r2SCAN on HSE06 geometries run on ZnO, tin substituting for zinc, charge +1, spin 1/2, about C3v symmetry, nucleus: Zn with 4 O at 1.94 to 2.05 Å, 3.29 Å from the atom with the most spin, mean of 3 alike (remark: probably depends on the cell's size; the isotropic part lacks core polarization) finished: isotropic ⁶⁷Zn hyperfine coupling a = 15.4 MHz, axial ⁶⁷Zn hyperfine coupling b (A∥ = a + 2b) = 0.23 MHz
DD-PBE0 on HSE06 geometries run on InGaZnO4 (P2/m), hydrogen-oxygen pair (H_{i}–O_{i}), Ga and Zn ordered in rows, charge 0, spin 1/2, about C1 symmetry, nucleus: Zn with 5 O at 1.96 to 2.05 Å, 2.05 Å from the atom with the most spin (remark: this charge is never the stable one; the isotropic part lacks core polarization) finished: isotropic ⁶⁷Zn hyperfine coupling a = -19.4 MHz, axial ⁶⁷Zn hyperfine coupling b (A∥ = a + 2b) = 0.97 MHz